DFT results

Crystal, System, Method, Remark, Result
*RhCl(CO)2 + *H → *Rh(CO)2 + *HCl on Rh(111), -, harmonic transition-state theory on rev-vdW-DF2, "this method missed its lab check on barriers; a ligand is bound by another atom than usual; no saddle, and the path may rise further", "log10 of the backward rate constant in s⁻¹ (300 °C, per site at unit coverages) 10.6"
"TiF4* + SiI3* → TiF3* + SiFI3* on Si/Ti-terminated C54-phase TiSi2(131), indexed in the a < b < c setting", -, harmonic transition-state theory on r²SCAN+rVV10//rev-vdW-DF2, "the same calculation in rev-vdW-DF2 missed its lab check on barriers; an adsorbate has partly split; close to its periodic image, so may depend on the cell's size; only an estimate, as no saddle converged", "log10 of the backward rate constant in s⁻¹ (300 °C, per site at unit coverages) -0.4"
the reaction SiH3Cl* → SiH2Cl* + H* on Co/Si-terminated CoSi(100) precovered with 0.6 iPr-dad per nm², "1.56 nm² cell, iPr-dad: 1,4-diisopropyl-1,4-diazabutadiene", harmonic transition-state theory on optB88-vdW//rev-vdW-DF2, the same calculation in rev-vdW-DF2 missed its lab check on clean surfaces' barriers, "log10 of the backward rate constant in s⁻¹ (300 °C, per site at unit coverages) 8.6; log10 of the reaction probability per collision from the gas (300 °C, if the layer doesn't block it) 0.0"
adsorbed Si3H8 reacting with adsorbed I to give adsorbed SiH3SiH2SiH2 plus adsorbed HI on the Si-terminated (10-12) surface of TaSi2 precovered with 6.5 I per nm², A = 1.53 nm², harmonic transition-state theory on optB88-vdW//rev-vdW-DF2, "the same calculation in rev-vdW-DF2 missed its lab check on clean surfaces' barriers; the surface itself rearranges; an adsorbed state may be short-lived; the barrier may be too high, as the path starts above the reactants' lowest state; the layer rearranges into a higher form than its reference, and a lower one may exist; the search may have missed a lower arrangement of the layer; a lower path, on which other bonds change too, may exist", "log10 of the backward rate constant in s⁻¹ (300 °C, per site at unit coverages) -0.2"